First-principles data

We ran PBEsol on orthorhombic GeSi<sub>3</sub>O<sub>8</sub> (No. 65) (-0.5% (001) biaxial strain) and found that its calculated band gap is 3.91 eV.